Simulation summary

Compound  Symmetry  Method  Magnetic moment per atom [μB per atom]
Sc6Co2Zn  #71  r2SCAN meta-GGA  0.0
VHI4  #15  r2SCAN+U+rVV10  0.3
CsCuPuSe3  #63  r2SCAN+rVV10  0.0
Nb6FeIn  Pm-3  r2SCAN meta-GGA  0.0
Ti2NbFe  P4/mmm  r2SCAN meta-GGA  0.1
LaGdPI2  #156  r2SCAN+rVV10  0.0
Ni4CoPdSe8  #216  r2SCAN meta-GGA  0.0
CuPdRh2O6  #65  r2SCAN meta-GGA  0.3